Calculated properties

trigonal Na2Nb2Se3S (space group P3m1), neutral Se vacancy (site 3 of 3), vs. pure elements, 32 atoms/cell by PBEsol -> energy of formation 3.7 eV
HgZn2SSe2 (space group I-4m2), neutral Hg-on-Se antisite, 30-atom cell, from the pure elements by WC (remark: doubtful: it includes the strain energy of another functional's geometry) -> energy of formation 2.6 eV
monoclinic Sn3Ge4SeTe6 (space group Cm), neutral antisite Se on the Te sublattice (site 6 of 6), vs. pure elements, 42 atoms/cell by PBEsol -> energy of formation -0.2 eV
monoclinic In2Ga3AlAs6 (space group P2), neutral In vacancy, vs. pure elements, 24 atoms/cell by HSE06 (remark: doubtful: it includes the strain energy of another functional's geometry) -> energy of formation 4.1 eV
orthorhombic Ca2Ag4Al5 (space group Fmmm), neutral Ca self-interstitial, vs. pure elements, 33 atoms/cell by HSE06 (remark: doubtful: it includes the strain energy of another functional's geometry) -> energy of formation 0.8 eV
orthorhombic InAl4PAs4 (space group Imm2), neutral interstitial H atom, vs. pure elements, 50 atoms/cell by MACE-MPA-0 (machine-learned potential) -> energy of formation 1.1 eV
triclinic ScHf5N5 (space group P-1), neutral Hf vacancy (site 3 of 3), vs. pure elements, 33 atoms/cell by PBEsol -> energy of formation 3.6 eV
monoclinic SnGe7Si4 (space group Pm), neutral Sn self-interstitial, vs. pure elements, 24 atoms/cell by PBEsol (remark: doubtful: the cell, or its vacuum, may be too small for this result) -> energy of formation 2.6 eV
triclinic Ta2TiPt2Se10 (space group P1), neutral Se self-interstitial, vs. pure elements, 30 atoms/cell by MACE-MPA-0 (machine-learned potential) (remark: doubtful: it includes the strain energy of another functional's geometry) -> energy of formation 2.1 eV
trigonal InAlPSb (space group P3m1), neutral antisite Sb on the In sublattice, vs. pure elements, 36 atoms/cell by PET-OMat-S (machine-learned potential) -> energy of formation 1.0 eV
Sc4GaAl3N8 (space group Cm), neutral Ga interstitial, 32-atom cell, from the pure elements by HSE06 (remark: doubtful: it includes the strain energy of another functional's geometry) -> energy of formation 6.2 eV
orthorhombic InAu2Bi (space group Pmmn), neutral In vacancy, vs. pure elements, 32 atoms/cell by MACE-MPA-0 (machine-learned potential) -> energy of formation 1.3 eV
GeBiSbTe4 (space group P2), neutral Sb-on-Bi antisite (site 1 of 2), 28-atom cell, from the pure elements by LDA (remark: doubtful: it includes the strain energy of another functional's geometry) -> energy of formation 0.3 eV
tetragonal AuAg2 (space group I4/mmm), neutral antisite Ag on the Au sublattice, Au-rich case, periodic cell with 27 atoms by PBEsol -> energy of formation 0.1 eV
CdHgSe2 (space group P3m1), neutral Hg vacancy (site 2 of 3), 36-atom cell, from the pure elements by r²SCAN -> energy of formation 2.5 eV
cubic PdZn7 (space group Fm-3m), neutral Zn vacancy (next to 2 Pd and 10 Zn), Pd-rich case, periodic cell with 32 atoms by PBEsol (remark: doubtful) -> energy of formation 0.2 eV